| formula | case | method | remark | work function Φ [eV] |
|---|---|---|---|---|
| NbTeSe | sheet | PBE | - | 4.66 |
| FeS | sheet | r2SCAN | - | 4.95 |
| ZrNbSe2Te2 | two-dimensional crystal | LDA | doubtful | 4.79 |
| WV2S6 | two-dimensional crystal | LDA | - | 6.15 |
| Ta2PdSe6 | two-dimensional crystal, uniaxially strained in-plane by -0.8%, normal to a shortest lattice vector | PBEsol | - | 5.13 |
| SnHfS2Se2 | two-dimensional crystal | PBE | doubtful | 6.04 |
| HfSeTe | two-dimensional crystal, in the MoSeTe lattice | PBE | - | 4.44 |
| VSnSe4 | two-dimensional crystal | PBE+rVV10L | - | 5.49 |
| MoReS2Se2 | sheet | PBE | - | 4.33 |
| Cr2PbGeI2 | two-dimensional crystal, biaxial strain ε_∥ = +0.5% | PBEsol | doubtful | 4.57 |
| NbWS4 | two-dimensional crystal, in the NbWSe4 lattice | PBE | - | 6.03 |
| MoReS2Te2 | sheet | PBE | doubtful | 3.68 |
| Mo3SnTe8 | two-dimensional crystal | LDA | doubtful | 4.77 |
| MoVS4 | two-dimensional crystal, uniaxially strained in-plane by +0.8%, normal to a shortest lattice vector | PBEsol | - | 5.98 |
| ReSSe | two-dimensional crystal | WC | - | 4.28 |
| HfSnSe4 | two-dimensional crystal | PBE | - | 5.87 |
| WReSe4 | two-dimensional crystal | vdW-DF2 | - | 4.53 |
| tungsten diselenide (WSe2) | two-dimensional crystal, in the PtSe2 lattice | PBEsol | - | 4.94 |
| lanthanum tritelluride (LaTe3) | two-dimensional crystal, biaxial strain ε_∥ = +1% | PBE | - | 5.18 |
| carbon (C) | two-dimensional crystal, biaxial strain ε_∥ = +0.8% | SCAN | doubtful | 4.31 |
| In2PbGeI2 | sheet | PBEsol | doubtful | 4.90 |
| Cr3S4 | two-dimensional crystal | PBEsol | - | 5.31 |
| WSeO6 | two-dimensional crystal | WC | doubtful | 8.90 |
| PdTa2S5Se | two-dimensional crystal, uniaxial strain of +2% parallel to the shortest primitive vector | PW91 | doubtful | 5.59 |